First-principles data

Q: What does DFT (r2SCAN) give for an Os_Si center in MoSi2 (molybdenum disilicide) (I4/mmm)?
A: The net Bader charge of osmium is -0.80 e, the μ(Os) is 0 Bohr magnetons, the V_rel is 6.1 Å^3, the nearest Os–Mo separation is 2.43 Å and the nearest Os–Si separation is 2.52 Å.

Q: What does DFT (r2SCAN) give for Os on N's site in Ti2AlN (P63/mmc)?
A: The net Bader charge of osmium is -2.95 e, the μ(Os) is 0 Bohr magnetons, the V_rel is 24.5 Å^3, the nearest Os–Ti separation is 2.22 Å and the nearest Os–Al separation is 2.71 Å.

Q: What does DFT (r2SCAN) give for one added atom of osmium in NiSi (nickel monosilicide) (Pnma) (having taken the site of one Ni, which it pushed off)?
A: The net Bader charge of osmium is -1.64 e, the μ(Os) is 0 Bohr magnetons, the V_rel is 19.2 Å^3, the nearest Os–Si separation is 2.32 Å and the nearest Os–Ni separation is 2.61 Å.